Simulation summary

r²SCAN gives Mn incorporated on the Cd sublattice (Mn_Cd) (site 4 of 7) in Cd7SSe2Te4 (No. 8) (1 out of 14) an energy of substitution of -0.30 eV. GGA-PBEsol predicts that Mg incorporated on the Zn sublattice (Mg_Zn) in InZn2AgSc4 (No. 166) (1 out of 8) has an energy of substitution of 0.54 eV. SevenNet-l3i5 (machine-learned potential) predicts that O substituting for F (site 3 of 6) in a sheet of Nb2AgF12 (1 in 24) has an energy of substitution of 2.97 eV. HSE predicts that Cu incorporated on the Ni sublattice (Cu_Ni) in NiRuSrSi2 (No. 119) (1 out of 5) has an energy of substitution of 1.14 eV. HSE gives Nb incorporated on the Ti sublattice (Nb_Ti) in L12 Pt3Ti (1 out of 8) an energy of substitution of 1.41 eV. r²SCAN gives Br incorporated on the O sublattice (Br_O) (site 3 of 8) in silicon(IV) oxide (No. 1) (1 out of 32) (remark: doubtful: it includes the strain energy of another functional's geometry) an energy of substitution of 5.50 eV. HSE gives Li incorporated on the Cu sublattice (Li_Cu) in 3R-CuLaO2 (1 out of 8) an energy of substitution of -1.60 eV. PET-OMat-S (machine-learned potential) predicts that Ru substituting for Ge in Hf3Ge2 (P4/mbm) (1 in 12) has an energy of substitution of 1.24 eV.